Compound & Symmetry & Case & Theory & Remark & Result \\
\hline
Ga$_7$AlAs$_8$ & F$\bar{4}$3m, No. 216 & Ti-for-Ga substitution (Ti$_{Ga}$), ordered alloy, 24g Wyckoff site, 4-fold As coordination, average bond length 2.46 Å & DD-RSH-CAM & spin-orbit coupling matters here, and is left out; less sure for a partly filled d or f shell; this method missed its lab check & (0/+1) CTL above the VBM 0.20 eV; (0/+1) CTL below the CBM 1.50 eV; (-1/0) CTL above the VBM 1.24 eV; (-1/0) CTL below the CBM 0.46 eV \\
an extra Co atom in amorphous Y2O3 & - & mean over cells' lowest sites & HSE06 on r²SCAN geometries & not checked against measurements; a learned potential made the glass; charge or spin leaves the guest in some cells & (-1/0) CTL above the VBM 4.33 eV \\
ferroelectric LiTaO$_3$ & - & Au-for-Li substitution (Au$_{Li}$) & r²SCAN with HSE06 band edges & spin-orbit coupling matters here, and is left out; less sure for a partly filled d or f shell; the host's gap is unsure & (0/+2) CTL above the VBM 2.25 eV; (0/+2) CTL below the CBM 3.19 eV \\
excess Ba atom in non-crystalline Si$_2$N$_2$O & - & ground-state site in each structural model, averaged over models & PBEsol on r²SCAN geometries & not checked against measurements; a learned potential made the glass; the guest binds to a flaw of the glass in some cells; a charge between them is left out, as it didn't stay on the guest & (0/+2) CTL above the VBM 1.41 eV \\
ZrSiO$_4$ & I4$_1$/amd, No. 141 & Er-for-Si substitution (Er$_{Si}$) & DD-RSH-CAM & the carriers may be the host's own; a charge may not be stable; this method missed its lab check; 4f levels left out & (+2/+3) CTL above the VBM 1.14 eV; (+2/+3) CTL below the CBM 6.86 eV \\
diamond-cubic Ge & Fd-3m & Bi on Ge's site next to P on Ge's site, net spin 1 μB at charge +1 and 0 μB at charge 0 & HISS & one charge is never the lowest (negative U); it has rearranged away from the named sites; this method missed its lab check & (0/+1) CTL above the VBM 0.41 eV; (0/+1) CTL below the CBM 0.65 eV \\
α-MoO$_3$ & Pnma, No. 62 & interstitial P atom (P$_{i}$) & HSE06 & a lower state may be missing; an unsure finite-size correction; the host's gap is unsure; this method missed its lab check & (+3/+5) CTL above the VBM 1.83 eV; (+3/+5) CTL below the CBM 1.69 eV \\
Si-I & - & S-O pair (S$_{Si}$–O$_{i}$), net spin moment: 1 μB for charge +1, 0 μB for charge 0, metastable defect configuration for charge 0 & HISS & this method missed its lab check & (0/+1) CTL above the VBM 1.36 eV; (0/+1) CTL below the CBM 0.07 eV \\